Cu<sub>2</sub>ZnPbSe<sub>4</sub> (I-4, no. 82)
functional: HSE06 hybrid DFT
heat of formation: -0.4 eV/atom

Hf<sub>2</sub>V<sub>2</sub>C<sub>3</sub>N (Pmmm, no. 47)
functional: DFT-LDA
heat of formation: -0.9 eV/atom

Ca<sub>2</sub>HfVSb<sub>4</sub> (P2/m, no. 10)
functional: DFT (PBEsol)
heat of formation: -0.5 eV/atom

InGaSc<sub>4</sub>N<sub>6</sub> (Cm, no. 8)
functional: DFT (PBEsol)
heat of formation: -1.3 eV/atom